Ta2ReS4Se2 [#156] / r2SCAN+rVV10 / electronic density of states near the Fermi level (within about 0.2 eV): 0.563 states/eV per atom / spin polarization near the Fermi level: -49.19 % / largest single-site spin moment (m_max): 0.635 μ_B
ordered MnRu2Si0.5Ge0.5 [#123] / hybrid DFT (HSE06) / electronic density of states near the Fermi level (within about 0.2 eV): 0.447 states/eV per atom / spin polarization near the Fermi level: 81.73 % / arithmetic mean of the Voigt and Reuss shear moduli: 138.5 GPa / modulus of elasticity (Hill average): 347.4 GPa / elastic stiffness coefficient c11: 428.1 GPa / elastic stiffness coefficient c12: 125.3 GPa
V2Rh3 [#71] / DFT-PBEsol / electronic density of states near the Fermi level (within about 0.2 eV): 1.085 states/eV per atom
V4C2InSn [P-6m2] / DFT-PBEsol (remark: doubtful: the average over energy may be far from the value at the Fermi level itself, and can even change the other way) / electronic density of states near the Fermi level (within about 0.2 eV): 0.714 states/eV per atom
NiInSn [#216] / hybrid DFT (HSE06) / electronic density of states near the Fermi level (within about 0.2 eV): 0.264 states/eV per atom / average Fermi velocity: 12.85 10⁵ m/s
Mg2NiAl [P63/mmc], -0.75% uniaxial strain along [1-100] / DFT (r2SCAN) / electronic density of states near the Fermi level (within about 0.2 eV): 0.319 states/eV per atom / strain energy: 0.319 meV/atom / uniaxial stress σ (positive in tension): -0.858 GPa
RhAlCu2 [Pmm2], -3% biaxial strain in the (001) plane, other dimensions held / DFT-PBEsol / electronic density of states near the Fermi level (within about 0.2 eV): 0.387 states/eV per atom / strain energy: 31.54 meV/atom / avg. in-plane stress (+ = tension): -14.28 GPa
Mn6NiAl [#200] / DFT (LDA) / electronic density of states near the Fermi level (within about 0.2 eV): 1.869 states/eV per atom / spin polarization near the Fermi level: 35.14 % / largest single-site spin moment (m_max): 2.262 μ_B
RhCu7 [#225] / OFR2 / electronic density of states near the Fermi level (within about 0.2 eV): 0.465 states/eV per atom
ordered Mg0.5Zn0.5La2Ag [#166] / v2-sregTM / electronic density of states near the Fermi level (within about 0.2 eV): 1.173 states/eV per atom
HfTiVSe6 [#156] / r2SCAN+rVV10 / electronic density of states near the Fermi level (within about 0.2 eV): 0.309 states/eV per atom / spin polarization near the Fermi level: 57.97 % / largest single-site spin moment (m_max): 1.440 μ_B
Nb5Pb [#65], biaxially strained by -1% in the (010) plane / DFT-PBEsol / electronic density of states near the Fermi level (within about 0.2 eV): 0.819 states/eV per atom / strain energy: 2.980 meV/atom / avg. in-plane stress (+ = tension): -2.664 GPa
TaPt8 [#139] / DFT-PBEsol / electronic density of states near the Fermi level (within about 0.2 eV): 0.857 states/eV per atom
Sc4RuCo [#123] / DFT (r2SCAN) / electronic density of states near the Fermi level (within about 0.2 eV): 0.406 states/eV per atom / spin polarization near the Fermi level: 49.52 % / largest single-site spin moment (m_max): 1.303 μ_B
Na2TaBiS6 [#148] / DFT-PBEsol / electronic density of states near the Fermi level (within about 0.2 eV): 0.602 states/eV per atom
ordered Ta0.5Nb0.5S4 [#89] / DFT-PBEsol / electronic density of states near the Fermi level (within about 0.2 eV): 0.221 states/eV per atom